First-principles data

Formula, Case, Method, Remark, Arrhenius activation energy of the reaction from the adsorbed state (250 °C) [eV], Log10 of the rate constant of the reaction from the adsorbed state in s⁻¹ (250 °C), Log10 of the reaction probability per collision (250 °C)
"hydroxylated monoclinic HfO2(-111), with 2.3 terminal OH and 2.3 bridging OH per nm²", "reaction [C6H6N]* + Hf(NMe2)4 → NMe2* + [C6H6N]Hf(NMe2)3 (Hf(NMe2)4 = tetrakis(dimethylamido)hafnium) at a full inhibitor layer of aniline (bound by aniline + OH* → C6H6N* + H2O; 4.6 per nm²), 1.31 nm² cell, gas at 10 Pa", transition-state theory on rev-vdW-DF2//r2SCAN+rVV10, "not checked against measurements; from a constrained structure, not a true saddle; with estimated vibrations", 7.93, -69.9, -84.8